Computed values

We ran GGA-PBEsol on YScN2(001) surface in I4_1/amd, #141 (film 11.6 angstroms in thickness) and found that its surface energy is 1.16 J m-2.
We ran PBEsol+DMFT on La5CoAu2(010) surface in Pbam, #55 (film 6.2 angstroms in thickness) and found that its max. long-lived d moment (PM state) is 0.090 Bohr magnetons, its instantaneous d-shell moment (maximum over sites) is 1.420 Bohr magnetons and its effective mass enhancement is 1.021.
When HfPTe in Immm is calculated with GGA-PBEsol, the V/N is 21.7 Å3/atom.
When Sb substituting for Pt (site 1 of 2) in TiSn2Pt2Se10 in P3m1 (1 in 6) is calculated with r²SCAN (remark: doubtful), the net spin magnetic moment per cell is 0.441 Bohr magnetons and the maximum spin magnetic moment on a single atom is 0.043 Bohr magnetons.
When CaAuIn(100) surface in Pnma, #62 (film 14.6 angstroms in thickness) is calculated with r2SCAN+D4, the density of states N(E) averaged over approximately E_F ± 0.2 eV is 0.461 states/eV per atom.
We ran r²SCAN on Sc3RhGaAl2Sn2 in Amm2, #38 and found that its calculated density is 5.692 g/cm^3, its mean distance to the closest neighbouring atom is 2.682 Å, its lattice parameter along the a axis is 4.152 Å, its unit-cell parameter b is 12.02 Å, its c is 7.000 Å and its mean nearest-neighbour (NN) distance of tin for a coordination number of 9 is 2.918 Å.
When a film, in (10-10) orientation, of SrAl (roughly 12 angstroms thick) is calculated with HISS+SOC, the density of states N(E) averaged over approximately E_F ± 0.2 eV is 0.635 states/eV per atom.
We ran r²SCAN on V2MoMn(110) surface in F-43m, #216 (film 8.3 angstroms in thickness) and found that its density of states N(E) averaged over approximately E_F ± 0.2 eV is 0.986 states/eV per atom.
When Pt7Sn3(100) surface in C2/m, #12 (film 15.2 angstroms in thickness) is calculated with HSE (remark: doubtful: it includes the strain energy of another functional's geometry), the surface energy is 1.09 J m-2.
We ran r2SCAN+SOC on As substituting for Ge (9-fold site) in LaNi6Ge4 in P-6m2 (1 in 12) (remark: doubtful: it includes the strain energy of another functional's geometry) and found that its ΔE_sub is -0.09 eV.
When NbVMo3 in Cmcm, #63 is calculated with SG4 (remark: doubtful: it includes the strain energy of another functional's geometry), the enthalpy of formation is -0.10 eV/atom.
When Sr2RhAuC in P4/mmm, #123 is calculated with GAM, the density of states N(E) averaged over approximately E_F ± 0.4 eV is 0.441 states/eV per atom.
We ran HSE12s on Fe3B in Pnma, #62 and found that its density of states N(E) averaged over approximately E_F ± 0.4 eV is 0.294 states/eV per atom, its spin polarization near E_F is -30.73 % and its maximum spin magnetic moment on a single atom is 3.130 Bohr magnetons.
We ran r2SCAN+SOC on Sc3Rh in Pnma, #62 and found that its density of states N(E) averaged over approximately E_F ± 0.4 eV is 0.936 states/eV per atom.
We ran r2SCAN+SOC on Hf substituting for Zr in ZrTi3Au4 in P4mm (1 in 4) and found that its density of states N(E) averaged over approximately E_F ± 0.4 eV is 0.547 states/eV per atom.
We ran r2SCAN+D3(BJ)-ATM on O incorporated on the F sublattice (5-fold site) in K2ZrF6 in C2/c, #15 (substitution level 1/24) and found that its theoretical occupied-unoccupied gap is 2.285 eV.
We ran GGA-PBEsol on Cu3SbTe4 in Pmn2_1, #31 and found that its density of states N(E) averaged over approximately E_F ± 0.4 eV is 0.430 states/eV per atom.
We ran GGA-PBEsol on orthorhombic BeSiN2(100) surface in Pna2_1, #33 (film 10.0 angstroms in thickness) and found that its ionisation energy is 5.80 eV.
We ran r²SCAN on In incorporated on the Al sublattice in TiCu3Al2 in P6_3/mmc, #194 (substitution level 1/12) and found that its lattice parameter along the a axis is 4.124 Å, its c is 11.15 Å, its ⟨d⟩ from the doped site to its 7 NNs is 2.633 Å and its relative change in mean atomic volume is 1.463 %.
When Mg3Au2In in Pmc2_1, #26 is calculated with r2SCAN+rVV10, the density of states N(E) averaged over approximately E_F ± 0.4 eV is 0.270 states/eV per atom.
We ran r²SCAN on Ba2Zn4AlSn3 in C222, #21 and found that its density of states N(E) averaged over approximately E_F ± 0.4 eV is 0.272 states/eV per atom.
When the (110) surface of ScAg8 in I4/mmm (18.3 Å film) is calculated with r2SCAN+SOC, the surface energy is 0.95 J m-2.
When a neutral Ta-site vacancy (6-fold site) in Ta3InB2 in P6_3/mmc, #194 (36-atom simulation cell) is calculated with LDA, the density of states N(E) averaged over approximately E_F ± 0.4 eV is 0.381 states/eV per atom.
When TiSn4S10 in P-3m1, #164 is calculated with HSE06+D3(BJ), the theoretical maximum bandgap in the neighbourhood of the Fermi energy is 1.211 eV and the theoretical occupied-unoccupied gap is 1.211 eV.